compound	space group	system	theory	average nearest-neighbour interatomic distance [angstrom]	vertical distance between the film's topmost and bottommost nuclei [angstrom]	minimum atomic pair distance r_min [angstrom]
Pb5CdS6	C2/m, No. 12	(0 1 0) facet, film thickness 18.5 Å	r2SCAN	2.791	16.43	2.622